When the reaction HfCp(NMe2)3 → C11H22HfN3* + H* (by C-H scission; HfCp(NMe2)3 = (cyclopentadienyl)tris(dimethylamido)hafnium) at a full inhibitor layer of butanethiol (bound by BuSH → C4H9* + S* + ½ H2; 2.7 per nm²) on bare W(110) (1.48 nm² cell, gas at 10 Pa) is calculated with transition-state theory on optB88-vdW//r2SCAN+rVV10 (remark: not checked against measurements; an unconfirmed saddle; assumes that the H is carried off; the inhibitors move aside, over an unknown barrier; with estimated vibrations), the log10 of net reaction events per site per second at 150 °C, disregarding competing reactions is -10.7, the log10 of net reaction events per site per second at 250 °C, disregarding competing reactions is -10.1 and the log10 of net reaction events per site per second at 350 °C, disregarding competing reactions is -9.6.
When the reaction MoCl5 → MoCl4* + Cl* at a full inhibitor layer of acetylacetone (enol) (bound by Hacac → C5H7O2* + ½ H2; 2.4 per nm²) on bare (111) face of platinum (1.67 nm² supercell, gas pressure 10 Pa) is calculated with transition-state theory on r2SCAN+rVV10 (remark: not checked against measurements; a higher saddle may lie on the way; a surface atom is drawn up, over an unknown barrier; an unconfirmed saddle; the inhibitors move aside, over an unknown barrier; the product can fall back, so it assumes a further step that takes 1 s; with estimated vibrations), the log10 of net reaction events per site per second at 250 °C, disregarding competing reactions is -16.1, the log10 of net reaction events per site per second at 400 °C, disregarding competing reactions is -15.5 and the log10 of net reaction events per site per second at 550 °C, disregarding competing reactions is -15.2.